DFT results

formula, symmetry, case, method, remark, minimum hopping barrier among orientations at ε = +1% under uniaxial stress σ ∥ [100] [eV]
rhombohedral LaAlO₃, R3̄c, "Geᵢ diffusion, path: the lowest for long-range travel, charge 0", r²SCAN, "rough, as the host's stress is far from linear; depends on the cell's size; a rival form or path lies close; it may have changed its form; not checked against measurements", 1.757